{"formula": "gadolinium-doped wurtzite AlN (8.33% of cation sites)", "case": "(0001) film at -2% biaxial strain, one quasi-random Al44Gd4N48 cell", "xc": "HSE06 on r²SCAN+rVV10 geometries", "remark": "this method missed its lab check; 4f levels left out", "calculated band gap (counting any defect levels) [eV]": 4.96}
{"formula": "amorphous In-Ga-Zn oxide (In:Ga:Zn = 2:3:1)", "case": "In atom (neighbours O at 2.02, 2.05, 2.06 and 2.13 Å; nearest metal Ga at 3.24 Å; 2.78 Å from the defect) at an O vacancy (charge +1; the missing O was bonded to 2 In and 2 Ga; nearest metals Ga at 1.9 Å, In at 2.3 Å, Ga at 2.5 Å, In at 2.8 Å and In at 3.6 Å)", "xc": "DFT-r2SCAN", "remark": "not checked against measurements; a learned potential made the glass; it may ionize in a larger cell; this method's Ga and In couplings were 30 to 70% too small in two measured radicals; the isotropic part lacks core polarization; this form is never the stable one in HSE06", "isotropic ¹¹⁵In hyperfine coupling [MHz]": 103, "principal ¹¹⁵In hyperfine value (smallest in size) [MHz]": 99.0, "principal ¹¹⁵In hyperfine value (middle in size) [MHz]": 101, "principal ¹¹⁵In hyperfine value (largest in size) [MHz]": 108}
{"formula": "unsupported (110) thin film of polar orthorhombic HfO2 (space group Pmn21) with a thickness of 5 metal-atom layers", "case": "indexed on a 3.4 × 5.1 × 3.8 Å cell, bare", "xc": "r²SCAN+rVV10", "remark": "the same calculation in HSE06 missed its lab check; the k-mesh can miss a band edge", "ionisation energy (from the bulk band edge, mean of both faces) [eV]": 7.18}
{"formula": "clean Si(100)-p(2×2) with buckled dimers", "case": "surface Si atom (bonded to 3 Si, and to Si of the adsorbate; 0.4 Å below the adsorbate-free surface's top heavy atom) beside reacted SiH2I2 (split into H2ISi (on Si) and I (on Si)), coverage 0.85 per nm²", "xc": "PBEsol ΔSCF on r²SCAN+rVV10 geometries", "remark": "its lab check passed, but had no case like this; other products may be lower", "core-level Si 2p3/2 binding energy (from the vacuum level of the adsorbate-free surface, calibrated to one measured line) [eV]": 104.70, "core-level Si 2p3/2 binding-energy shift (relative to the substrate's own line) [eV]": 0.36}
{"formula": "non-crystalline InGaZnO4 formed by cooling at 270 kelvin per picosecond", "case": "O atom (bonded to 2 Ga and 2 Zn; 3.51 Å from the defect) at an O vacancy (charge +2; the missing O was bonded to 2 Ga and 1 Zn; nearest metals Ga at 2.1 Å, Ga at 2.7 Å, Zn at 2.7 Å, Ga at 3.4 Å and Zn at 3.9 Å)", "xc": "DFT-r2SCAN", "remark": "not checked against measurements; a learned potential made the glass; without the cell's charged background, about 0.2 eV higher per unit of positive charge; with the core hole its sign may differ", "initial-state O 1s binding-energy shift (relative to its element's mean in the defect-free film) [eV]": 1.05, "initial-state O 1s binding-energy shift (relative to the same atom without the defect) [eV]": 0.24}
{"formula": "tetragonal (P42/nmc) Hf0.5Zr0.5O2 with Sc on 12.5% of the cation sites and Nb on 12.5% of the cation sites", "case": "stress-free, one quasi-random Hf12Zr12Sc4Nb4O64 cell", "xc": "DFT-HSE06", "remark": "not checked against measurements; the tetragonal cell is distorted, and is tetragonal only on average", "calculated band gap (counting any defect levels) [eV]": 4.99}
{"formula": "α-PbO2 phase of TiO2 with 2 aluminum in place of titanium and 1 oxygen vacancy per 8 formula units", "case": "one quasi-random cell, stress-free, space group P1", "xc": "r²SCAN+rVV10", "remark": "not checked against measurements; the α-PbO2-type cell's phonons weren't tested", "shortest lattice constant [Å]": 4.507, "middle lattice constant [Å]": 4.872, "longest lattice constant [Å]": 5.448, "volume per formula unit [Å³]": 29.87, "largest displacement from an ideal site [Å]": 0.42}
{"formula": "the reaction Mo((CH3)3CN)2Cl2(g) + CH3CH2OH(g) → Mo(s) + 2 CH3C(CH3)NH(g) + CH3CHO(g) + C2H4(g) + 2 HCl(g)", "xc": "rev-vdW-DF2", "remark": "this method missed its lab check, putting depositions too far uphill", "electronic reaction energy [eV]": 4.16, "reaction free energy with each gas at 1 bar (200 °C) [eV]": 0.69, "reaction free energy with each gas at 1 bar (300 °C) [eV]": 0.06, "reaction free energy with each gas at 1 bar (400 °C) [eV]": -0.56}
{"formula": "dissociative attachment of a free electron to RhHCl2 (gas phase, products RhCl2⁻ and H)", "xc": "B2GP-PLYP-D3(BJ)//ωB97X-D3(BJ)", "remark": "not checked against measurements; a ground state's spin is unsure", "thermochemical threshold energy at 0 K [eV]": -1.14}
{"formula": "gas-phase ion-pair process e⁻ + BBr2(SH) → BBr2⁺ + SH⁻ + e⁻", "xc": "r²SCAN-D4//ωB97X-D3(BJ)", "remark": "not checked against measurements", "thermochemical threshold energy at 0 K [eV]": 9.30}
{"formula": "reaction Ru(acac)3* → Ru(CH3C(O)CC(CH3)O)(acac)2* + H* on Al-terminated RuAl(100)", "case": "acac: acetylacetonate", "xc": "harmonic transition-state theory on r²SCAN+rVV10//rev-vdW-DF2", "remark": "the same calculation in rev-vdW-DF2 missed its lab check on barriers; close to its periodic image, so may depend on the cell's size; a much lower path may exist", "log10 of the backward rate constant in s⁻¹ (300 °C, per site at unit coverages)": -27.7}
{"formula": "hydroxylated α-cristobalite SiO2(101) surface with a single-silanol density of 4.9 OH/nm²", "case": "etch step (*NH)(*O)2SiF + HF(g) → (*O)2SiF2···*NH2 (HF adding across the Si-N back bond; NH in place of one of the site's O neighbours), 1.63 nm² cell", "xc": "r²SCAN+rVV10", "zero-point correction to the activation barrier (from the adsorbed state) [eV]": -0.07, "zero-point correction to the transition-state energy (relative to the separated reactants) [eV]": 0.02, "zero-point correction to the adsorption energy before reaction [eV]": 0.09, "zero-point correction to the reaction energy (from the separated reactants to the product) [eV]": 0.16}
{"formula": "ZB gallium monoarsenide", "case": "v_As, charge +2, spin 1/2, about C3v symmetry, nucleus: Ga with 4 As at 2.45 to 2.46 Å, 7.83 Å from the atom with the most spin, mean of 6 alike", "xc": "DFT-HSE06", "remark": "this charge is never the stable one", "net spin on the atom (in its Voronoi cell) [electrons]": 0.002, "net s spin on the atom (in its PAW sphere) [electrons]": 0.001, "net p spin on the atom (in its PAW sphere) [electrons]": 0.001}
{"formula": "cubic diamond (carbon)", "case": "O_C", "xc": "G0W0 from r²SCAN + r²SCAN relaxation energies", "remark": "the host's gap may be too narrow; not converged with the cell's size; not checked against measurements", "transition level above valence band (+2/+1) [eV]": 0.82}
{"formula": "amorphous Ga-Zn mixed oxide with a molar Ga-to-Zn ratio of 5:1", "case": "O atom (bonded to 3 Ga; 2.89 Å from the defect) at an O vacancy holding one H (charge -1; as H on metal; the missing O was bonded to 3 Ga; nearest metals Ga at 1.5 Å, Ga at 1.7 Å, Ga at 1.9 Å, Ga at 3.3 Å and Ga at 3.5 Å)", "xc": "DFT-r2SCAN", "remark": "not checked against measurements; a learned potential made the glass; metals trap two of the electrons, and in HSE06 such forms are almost never as stable as charge +1; without the cell's charged background, about 0.2 eV higher per unit of positive charge; with the core hole its sign may differ", "initial-state O 1s binding-energy shift (relative to its element's mean in the defect-free film) [eV]": 0.03, "initial-state O 1s binding-energy shift (relative to the same atom without the defect) [eV]": -0.18}
{"formula": "gas-phase ion-pair process e⁻ + In(CF3)2 → In(CF3)⁺ + CF3⁻ + e⁻", "xc": "B2GP-PLYP-D3(BJ)//ωB97X-D3(BJ)", "remark": "not checked against measurements", "thermochemical threshold energy at 0 K [eV]": 7.10}